DFT results

Calculations on the etch step (*O)SiF3 + HF(g) + HF(g) → *OH + HF(g) + SiF4(g) (HF breaking the last Si-O back bond, with a second HF as the proton's relay; once the site has reacted with 1 HF) on amorphous SiO2 (4.1 OH/nm²) (Si site, starting bonds (Å): F 1.56, F 1.57, F 1.57, O 1.59, cell 1.45 nm²) with rev-vdW-DF2//r2SCAN+rVV10 (remark: r2SCAN+rVV10 missed its lab check on barriers; one patch of a glass that a learned potential made; one site of one small amorphous model; the surface is metastable, as it has a lower form) yield an activation barrier relative to the adsorbed state of 1.36 eV, an energy of the TS referenced to the separated reactants of 0.12 eV and an Ea,rev (from the adsorbed products) of 1.11 eV.

With HSE06-D3(BJ)//r2SCAN+rVV10, we obtain for the reaction Si2H6(g) → Si2H5* + H* (dissociative adsorption) at two neighbouring rebonded atoms at a step's foot (bare Ge and bare Ge) on otherwise hydrogen-covered silicon (001)-(2×1) surface with SB steps in the rebonded configuration (cell cross-section 4.73 nm² parallel to the surface) (remark: r2SCAN+rVV10 missed its lab check on barriers) an activation barrier relative to the adsorbed state of 0.09 eV, an apparent barrier referenced to separated reactants of -0.55 eV, a reverse reaction barrier of 1.75 eV and an overall energy barrier (largest rise from any state to a later one) of 0.09 eV.

With ωB97M-V//r2SCAN+rVV10, we obtain for the etch step *HfBr + HBr(g) → *HfBr-Br + H (on 1 O) (HBr splitting its H-Br bond; once the site has reacted with 1 HBr) on uncovered amorphous HfO2 surface (simulation cell with a 1.19 nm² cross-section parallel to the surface) (remark: not checked against measurements; a barrierless path may exist; a lower path may exist; one patch of a glass that a learned potential made) an activation barrier relative to the adsorbed state of 0.85 eV and an energy of the TS referenced to the separated reactants of 0.18 eV.

Calculations on the reaction SiH2Cl2(g) + H* → SiH2Cl* + HCl(g) (exchange with a surface group; the two bonds swap partners) at a surface Ge atom on Ge(111):H (cell cross-section 1.25 nm² parallel to the surface) with HSE06-D3(BJ)//r2SCAN+rVV10 (remark: not checked against measurements) yield an activation barrier relative to the adsorbed state of 1.89 eV, an apparent barrier referenced to separated reactants of 1.55 eV, an activation energy of the reverse reaction starting from the adsorbed products of 1.50 eV and an overall activation energy, largest rise from any state to a later one, with desorption included of 1.89 eV.

With HSE06-D3(BJ)//r2SCAN+rVV10, we obtain for the etch step (*N)2SiF2 + FNO(g) → (*N)SiF3 + *N(NO) (FNO breaking the Si-N back bond; once the site has reacted with 1 HF; the site also has a dative bond to *NH2) on β-Si3N4(0001) with a NH2 coverage of 6.0 nm⁻² and a NH coverage of 6.0 nm⁻² (simulation cell with a 1.50 nm² cross-section parallel to the surface) (remark: r2SCAN+rVV10 missed its lab check on barriers; a lower path may exist) an activation barrier relative to the adsorbed state of 0.64 eV, an energy of the TS referenced to the separated reactants of 0.30 eV, an Ea,rev of 1.03 eV and an overall barrier (largest rise from any state to a later one) of 0.74 eV.

Calculations on the reaction SiHCl(g) + H* → SiH2Cl* (insertion in a surface bond) at a surface Si atom on Si(001) surface with a 2×1 surface unit cell and H termination (cell cross-section 2.36 nm² parallel to the surface) with ωB97M-V//r2SCAN+rVV10 (remark: not checked against measurements) yield an activation barrier relative to the adsorbed state of 0.31 eV, an apparent barrier referenced to separated reactants of -0.41 eV and a reverse reaction barrier of 1.83 eV.

With r2SCAN+rVV10, we obtain for the etch step *MoO2Cl + *Cl → MoO2Cl2(g) (the Mo is an adatom, and takes Cl from the terrace) on (110) surface of molybdenum carrying 0.9 Cl per nm² on the terrace (simulation cell with a 1.12 nm² cross-section parallel to the surface) (remark: not checked against measurements; a higher saddle may lie on the way) an energy barrier of 0.69 eV, an Ea,rev (from the adsorbed products) of 0.03 eV and an overall energy barrier, desorption included (largest energy rise from any state to any later state) of 6.08 eV.

With HSE06-D3(BJ)//r2SCAN+rVV10, we obtain for the reaction H2O(g) → OH* + H* (dissociative adsorption; OH goes to the Si atom and H to the C atom) at an atom of a step's edge and a top atom bonded to it (bare Si and bare C) on otherwise H-terminated 4H-SiC(000-1) with bilayer steps (cell cross-section 2.62 nm² parallel to the surface) (remark: r2SCAN+rVV10 missed its lab check on barriers) an activation barrier relative to the adsorbed state of 0.15 eV, an apparent barrier referenced to separated reactants of -0.83 eV and a reverse reaction barrier of 2.99 eV.